First-principles data

| Formula | Space group | Case | Theory | Remark | Result |
|---|---|---|---|---|---|
| gas-phase dissociative electron attachment e⁻ + MoOCl(NEtMe) → MoO(NEtMe)⁻ + Cl | - | - | CCSD(T)//ωB97X-D3(BJ) | not checked against measurements; some of this molecule's thresholds have a large triples correction; a ground state's spin is unsure | thermodynamic threshold energy at 0 K 3.57 eV |
| C2 adsorbed on the Ir (100) facet | - | - | rev-vdW-DF2 | - | minimum bond length from adsorbed-species carbon to surface iridium 1.97 Å; intramolecular C–C bond length of the adsorbed species 1.39 Å |
| amorphous InGaZnO4 cooled from the melt at 3 K/ps | - | O atom (neighbours Zn at 1.90 Å (which has 4 O), Zn at 1.91 Å (4 O), In at 2.09 Å (4 O); 2.4 Å from the defect) at an O vacancy with one H 4.1 Å away (charge 0; as H on metal; the missing O was bonded to 1 In, 1 Ga and 1 Zn; the metals nearest to the vacant site are In at 2.2 Å, Zn at 2.3 Å, In at 2.5 Å, Zn at 2.5 Å and Zn at 3.2 Å) | HSE06 on r2SCAN geometries | a learned potential made the glass; the structure isn't a minimum in HSE06; it may ionize in a larger cell; this form is never the stable one in HSE06 | spin-up minus spin-down s-electron count in the atomic PAW sphere 0.006 electrons; p contribution to the atom's net spin in its projector augmented-wave (PAW) sphere 0.034 electrons |
| chlorinated α-Al2O3 (0001), terminal Cl at 5.1 nm⁻², bridging OH at 5.1 nm⁻² | - | Si atom (in C4H13N2Si; bonded to H and 2 N, and to O of the surface) of the adsorbed product of the step O-H* + SiH(NMe2)3 → O-SiH(NMe2)2* + HNMe2, at a coverage of 0.73/nm² | PBEsol ΔSCF on r2SCAN+rVV10 geometries | its lab check passed, but had no case like this; the product may have lower forms | BE(Si 2p3/2) relative to E_vac of the surface prior to adsorption (single-line experimental calibration) 108.45 eV |
| C diffusion along the Σ3(111)[1-10] symmetric tilt GB in bcc W | - | - | DFT-PBEsol | the same calculation in r2SCAN missed its lab check | energy of substitutional C above the most favourable C configuration there 1.92 eV; ΔE(C_i) relative to the most stable C state there 0.00 eV |
| H2 adsorbed on bare rutile SnO2(110) | - | coverage 0.78 per nm², intact | HSE06-D3//r2SCAN+rVV10 | depends on the slab's thickness; at best metastable, as a reacted form is lower in r2SCAN+rVV10 | Ead (negative values indicate attraction to the surface) -0.24 eV |
| uncovered (110) surface of GeO2 with the rutile structure | - | ordered monolayer of the amine C10H6F17N (R-NH2 → RNH2*, R = 1H,1H,2H,2H-perfluorodecyl), packing density 2.8 molecules/nm², 1 per supercell | BEEF-vdW on rev-vdW-DF2 geometries | not checked against measurements; sensitive to the slab's thickness | energy change per molecule on reaction of the gas with the uncoated surface (negative if energy is released) -2.25 eV |
| MoF6 on clean Ni(111) | - | non-dissociative adsorption, θ = 1.20 nm⁻² | vdW-DF2 | the same calculation in r2SCAN+rVV10 missed its lab check | Ead (negative values indicate attraction to the surface) -1.40 eV |
| indium gallium oxide (amorphous, 2 In per 1 Ga) | - | O atom (bonded to 4 In; 3.70 Å from the defect) at interstitial H (charge +1; as a hydroxyl; nearest metals Ga at 2.2 Å, Ga at 2.5 Å, In at 2.7 Å, In at 2.8 Å and Ga at 2.8 Å) | HSE06 on r2SCAN geometries | such values missed their lab check; a learned potential made the glass | C_Q (e²qQ/h) of ¹⁷O 2.20 MHz |
| fluorinated anatase TiO2(001), with 4.7 terminal F per nm², after adsorbing 0.8 HF per nm² | - | removal of one surface atom as TiF4(g), 1.28 nm² cell | RPBE//r2SCAN+rVV10 | not checked against measurements; a rebuilt layer, which a real surface needn't reach; an upper bound | energy of removal at the most favourable site found, using surface ligands where any are needed 2.21 eV |
| AlN | - | point defect O_i, spin state with total moment 0 μB for defect charge 0 and 1 μB for defect charge -1 | HSE06 + one-dimensional multiphonon theory | one charge is never the lowest (negative U); the carrier changes its orbital on the way; one vibration describes it poorly; from an extrapolated curve; such values missed their lab check badly, and real capture can be far faster | electron-capture cross section of the 0 charge state at room temperature, direct multiphonon process 2.5e-24 cm²; electron-capture cross section of the 0 charge state at 450 K, direct multiphonon process 3.4e-22 cm²; direct multiphonon rate coefficient for electron capture at room temperature into the defect with initial charge q = 0 5.3e-17 cm³/s |
| indium zinc oxide (amorphous, 5 In per 1 Zn) | - | Zn atom (bonded to 4 O; 3.17 Å from the defect) at an O vacancy (charge +2; the missing O was bonded to 4 In; nearest metals In at 2.0 Å, In at 2.5 Å, In at 2.9 Å, In at 3.0 Å and Zn at 3.2 Å) | DFT-r2SCAN | such values missed their lab check; a learned potential made the glass; includes a lasting rearrangement of the glass | electric quadrupole interaction constant C_Q(⁶⁷Zn) 19.3 MHz; electric-field-gradient (EFG) asymmetry η 0.73 |
| V-doped β-Ga2O3 (C2/m, 8.33% of Ga sites substituted, 3.2×10²¹ cm⁻³) | - | charge-neutral periodic doping, site bonded to 6 oxygen atoms, cell fixed to the undoped r2SCAN lattice, no spin-orbit interaction | TASK on r2SCAN geometries | not checked against measurements | dopant-induced VB edge shift (host-core reference) -0.030 eV; band-unfolding weight of the VBM state 98 %; V contribution to the valence band maximum 0.3 %; exchange splitting of the valence band maximum (minority minus majority spin) -0.012 eV; EC(doped) − EC(undoped) with the host cores aligned 0.231 eV; unfolded spectral weight of the conduction band minimum 95 % |
| GaN | - | Li_Ga-Mg_Ga, spin state with total moment 1 μB for defect charge -2 and 0 μB for defect charge -3 | HISS | the pair isn't bound at some charges; such values missed their lab check | Franck–Condon energy EFC in final charge state -2, from the ground-state geometry of initial charge state -3 0.82 eV; SHR in charge state -2, from the geometry of charge state -3 18; effective phonon frequency ħΩ for charge state -2 in the -2/-3 configuration coordinate diagram 41 meV; Franck–Condon energy EFC in final charge state -3, from the ground-state geometry of initial charge state -2 0.89 eV; SHR in charge state -3, from the geometry of charge state -2 17; effective phonon frequency ħΩ for charge state -3 in the -2/-3 configuration coordinate diagram 48 meV |
| NiSi2 | Fm-3m | vacancy-mediated migration of Au, substitutional on the Si site, paired with V_Si | RPBE on r2SCAN geometries | the same calculation in r2SCAN missed its lab check | extrinsic diffusion activation energy (fixed vacancy concentration) 1.34 eV |
| bare tetragonal SrTiO3(001), SrO-ended | - | ordered monolayer of the phosphonic acid C10H6F17O3P (R-PO(OH)2 → RPO3H* + H*, R = 1H,1H,2H,2H-perfluorodecyl, H* on a surface anion), packing density 3.3 molecules/nm², 1 per supercell | rev-vdW-DF2 | this kind of calculation missed its lab check; protons moved, so the layer isn't quite the equation's product; includes a rearrangement of the surface | adlayer thickness from the outermost atom of the uncoated surface to that of the adsorbates, disregarding hydrogen 14.9 Å |
| the aqueous cleavage of the Si-O bond of Si(NH2)3-OSiH3 (a cluster model of silicon oxynitride) by H3PO4 with H3O⁺ | - | 3 further explicit waters, etchant at 1 mol/L, its parts already together, associative path | LC-ωPBE-D3(BJ)/SMD//B3LYP-D4 | this method missed its lab check | ΔG(separated reactants → adduct IM3) at 25 °C -150.1 kJ mol⁻¹; free energy of the fourth transition state (Si–O bond breaking with hydrogen transfer) with respect to the isolated reactants at 25 °C -74.2 kJ mol⁻¹; product-complex free energy at 25 °C, referenced to the free reactants -94.9 kJ mol⁻¹ |
| monoclinic HfO2(001) film on an amorphous SiO2 substrate | - | O atom (bonded to 3 Si at 1.79 to 1.80 Å; 4.9 Å from the defect's centre; 4.7 Å into the amorphous SiO2 from the interface) at an O vacancy (charge +2; 2.0 Å into the amorphous SiO2 from the interface) in a stack | PBEsol ΔSCF on HSE06 geometries | atoms' shifts narrowly missed their lab check; one small model of the interface; atoms move off their sites | O 1s chemical shift relative to the same atom in the absence of the defect 2.91 eV; contribution of initial-state effects to the oxygen 1s XPS shift compared with the same atom without the defect 3.37 eV; O 1s chemical shift due to final-state effects, relative to the same atom in the defect-free system -0.46 eV |
| gallium zinc oxide (amorphous, 1 Ga per 2 Zn) | - | O atom (bonded to 2 Ga and 1 Zn at 1.84 to 1.95 Å) (the lower in coupling of 2 such), defect-free, melt-quenched sample 4 | DFT-r2SCAN | such values missed their lab check; a learned potential made the glass | C_Q (e²qQ/h) of ¹⁷O 3.84 MHz; electric-field-gradient (EFG) asymmetry η 0.36 |
| solid Eu(C4H14NSi2)3(thf)2 (C4H14NSi2 has SMILES C[SiH](C)[N-][SiH](C)C) | - | P21/c phase, molecular solid, 4 formula units in each primitive cell | rev-vdW-DF2 | - | mean bond length ⟨d(Eu–N)⟩ 2.308 Å; mean bond length ⟨d(Eu–O)⟩ 2.443 Å; shortest intermolecular Si···H distance 3.12 Å; minimum intermolecular H–H distance 2.15 Å; shortest intermolecular C···H distance 2.86 Å |
| InP | - | C_P-Va_P, charge state +1, total spin 1/2, point group approx. Cs | DD-PBE0 on HSE06 geometries | this charge is never the stable one | N↑ − N↓ summed over all C atoms 0.01 electrons; N↑ − N↓ summed over all In atoms 0.70 electrons; N↑ − N↓ summed over all P atoms 0.29 electrons |
| the reaction Mo(PhMe)2* → Mo(cyclo[C(CH2)CHCHCHCHCH])(PhMe)* + H* on Mo(110) precovered with 9.1 CO per nm² | - | 1.75 nm² cell | harmonic transition-state theory on r2SCAN+rVV10//rev-vdW-DF2 | the same calculation in rev-vdW-DF2 missed its lab check on clean surfaces' barriers; may be too fast, as any rise to the separated fragments isn't counted | decadic logarithm of the forward rate coefficient in s⁻¹ at 200 °C 12.5; decadic logarithm of the forward rate coefficient in s⁻¹ at 300 °C 12.6; decadic logarithm of the forward rate coefficient in s⁻¹ at 400 °C 12.8 |
| amorphous SiO2 surface carrying 4.1 × 10¹⁴ OH/cm² | - | band of the bend of OH bonded to Si (the highest in wavenumber of 3 such; one mode per cell) at the reacting site before the step O-H* + SiMe3(NMe2) → O-SiMe2(NMe2)* + CH4, 1.5 nm² supercell | r2SCAN+rVV10 | such values missed their lab check in r2SCAN+rVV10; one small patch, and a learned potential made the glass | harmonic vibrational frequency 1142 cm-1; ω_harm (D in place of H) 856 cm-1 |
| polar orthorhombic (Pca21) HfO2 with S on 6.25% of the anion sites | - | stress-free, Hf32O60S4 cell, uniform polarization reversal through the tetragonal structure | DFT (LDA) | not checked against measurements; the tetragonal structure is distorted | energy barrier for polarization reversal 129.8 meV per formula unit; energy of the polarization-reversed state with respect to the starting state, for a fixed dopant arrangement 0.0 meV per formula unit; Ps = ΔP/2 along the c axis 66.1 μC/cm2 |